Simulation summary

- Si5Sn [P3m1]: PBEsol Voigt–Reuss–Hill shear modulus 44.49 GPa, Hill Young's modulus EH 112.3 GPa, second-order elastic constant C11 138.2 GPa, second-order elastic constant C12 53.14 GPa, second-order elastic constant C13 40.69 GPa, second-order elastic constant C33 164.8 GPa
- CoIO6Sr [#149]: HSE06 formation enthalpy -1.3 eV/atom